Simulation summary

Q: What does HSE06 ΔSCF on r²SCAN+rVV10 geometries give for a Si atom (in C6H16NSi; bonded to 2 H and N, and to O of the surface) of reacted SiH3(NiPr2) (split into C6H16NSi (on Hf and O) and H (on Hf)) on clean (001)-oriented monoclinic HfO2 surface (coverage = 0.95/nm2) (remark: not checked against measurements; the surface is metastable, as it has a lower form; other products may be lower)?
A: The chemical shift of the silicon 2p3/2 binding energy relative to silicon bound to 3 H and N in SiH3(NiPr2) vapour is 0.82 eV.